Simulation summary

compound; space group; system; functional; remark; result
Sc₄AsTe₃; No. 65; -; r²SCAN; -; mean density of states in a window of roughly ±0.4 eV centred on EF 0.569 states/eV per atom
V6Cr2Mo3In; Immm; -; r²SCAN+rVV10; -; "mean density of states in a window of roughly ±0.4 eV centred on EF 0.768 states/eV per atom; mixing energy relative to V₆Cr₅In and V₆Mo₅In in the Immm structure 6.127 meV/atom"
BaSrIr₄CuSb₃; No. 24; -; r²SCAN; -; "mean density of states in a window of roughly ±0.4 eV centred on EF 0.518 states/eV per atom; mixing energy relative to Sr₂Ir₄CuSb₃ and Ba₂Ir₄CuSb₃ in the P4̄m2 structure 1.427 meV/atom"
TaMo2; I4/mmm; neutral Ta-on-Mo antisite, 27-atom cell; optB88-vdW; -; mean density of states in a window of roughly ±0.4 eV centred on EF 0.505 states/eV per atom
Ga3Al3N4As2; P3m1; -; SCAN+rVV10; -; mean density of states in a window of roughly ±0.4 eV centred on EF 0.096 states/eV per atom
FeIr₃; No. 221; Pt substituting for Ir, 16.7% Pt; GGA-PBEsol; doubtful; "mean density of states in a window of roughly ±0.4 eV centred on EF 1.146 states/eV per atom; largest atomic spin magnetic moment 2.770 Bohr magnetons"
famatinite Cu3SbS4; I-42m; N substituting for S, 6.25% N; PBEsol+D3(BJ); -; mean density of states in a window of roughly ±0.4 eV centred on EF 0.365 states/eV per atom
MgTiZn2; P4/mmm; In substituting for Zn, 1 in 16; HSE; -; mean density of states in a window of roughly ±0.4 eV centred on EF 0.425 states/eV per atom